## a-InGaZnO4 (cooling rate 3 K/ps), Zn atom (bonded to 3 O and 1 H; to 4 O without the defect; 1.71 Å from the defect) at an O vacancy holding two H (charge 0; as two H on metals; the missing O was bonded to 1 In, 1 Ga and 2 Zn; nearest metals Ga at 1.9 Å, Zn at 2.2 Å, In at 2.4 Å, Zn at 2.5 Å and Ga at 3.5 Å)
LAK on r2SCAN geometries results
remark: such values missed their lab check; a learned potential made the glass
⁶⁷Zn quadrupolar coupling constant C_Q: 12.6 MHz

## amorphous In-Ga-Zn oxide (In:Ga:Zn = 1:3:2), Zn atom (bonded to 4 O; 2.93 Å from the defect) at an O vacancy (charge +2; the missing O was bonded to 3 Ga; nearest metals Ga at 2.3 Å, Ga at 2.6 Å, Ga at 2.8 Å, Ga at 2.8 Å and Zn at 2.9 Å)
HSE06 on r2SCAN geometries results
remark: such values missed their lab check; a learned potential made the glass
⁶⁷Zn quadrupolar coupling constant C_Q: 28.4 MHz

## amorphous indium gallium zinc oxide with an atomic ratio of In:Ga:Zn = 1:1:4, Zn atom (bonded to 4 O; 3.91 Å from the defect) at an O vacancy (charge +2; the missing O was bonded to 1 In and 3 Zn; nearest metals Zn at 2.0 Å, Zn at 2.3 Å, In at 2.4 Å, Zn at 2.6 Å and Zn at 3.3 Å)
HSE06 on r2SCAN geometries results
remark: such values missed their lab check; a learned potential made the glass; the sign means little, as η is near 1
⁶⁷Zn quadrupolar coupling constant C_Q: 18.6 MHz

## non-crystalline In-Zn oxide of metal composition In:Zn = 1:3, Zn atom (bonded to 4 O at 1.91 to 2.06 Å) (the lower in coupling of 2 such), defect-free, quenched sample 4
r2SCAN with semicore states results
remark: such values missed their lab check; a learned potential made the glass
⁶⁷Zn quadrupolar coupling constant C_Q: -16.6 MHz

## amorphous In-Ga-Zn oxide (In:Ga:Zn = 1:1:2), Zn atom (bonded to 4 O; 2.85 Å from the defect) at interstitial H (charge +1; as a hydroxyl; nearest metals Ga at 2.3 Å, Zn at 2.4 Å, Ga at 2.7 Å, Zn at 2.9 Å and Ga at 3.6 Å)
HSE06 on r2SCAN geometries results
remark: such values missed their lab check; a learned potential made the glass
⁶⁷Zn quadrupolar coupling constant C_Q: 24.1 MHz

## non-crystalline Ga-Zn oxide of metal composition Ga:Zn = 1:1, Zn atom (bonded to 4 O at 1.93 to 2.01 Å), defect-free, quenched sample 2
r2SCAN with semicore states results
remark: such values missed their lab check; a learned potential made the glass
⁶⁷Zn quadrupolar coupling constant C_Q: -13.9 MHz

## amorphous indium gallium zinc oxide with an atomic ratio of In:Ga:Zn = 1:3:6, Zn atom (bonded to 4 O; 2.48 Å from the defect) at an O vacancy (charge +2; the missing O was bonded to 1 Ga and 2 Zn; nearest metals Zn at 1.9 Å, Ga at 2.4 Å, Zn at 2.5 Å, Ga at 2.8 Å and Zn at 3.6 Å)
HSE06 on r2SCAN geometries results
remark: such values missed their lab check; a learned potential made the glass
⁶⁷Zn quadrupolar coupling constant C_Q: -43.3 MHz

## amorphous In-Ga-Zn oxide (In:Ga:Zn = 2:1:1), Zn atom (bonded to 5 O; to 4 O without the defect; 3.22 Å from the defect) at an O vacancy (charge 0; the missing O was bonded to 3 In and 1 Ga; nearest metals In at 1.5 Å, In at 1.9 Å, Ga at 2.4 Å, In at 2.8 Å and Zn at 3.2 Å)
HSE06 on r2SCAN geometries results
remark: such values missed their lab check; a learned potential made the glass; includes a lasting rearrangement of the glass
⁶⁷Zn quadrupolar coupling constant C_Q: 18.3 MHz

## amorphous indium gallium zinc oxide with an atomic ratio of In:Ga:Zn = 3:1:2, Zn atom (bonded to 5 O at 1.95 to 2.22 Å), defect-free, quenched sample 6
r2SCAN results
remark: such values missed their lab check; a learned potential made the glass
⁶⁷Zn quadrupolar coupling constant C_Q: -16.2 MHz
ηQ: 0.27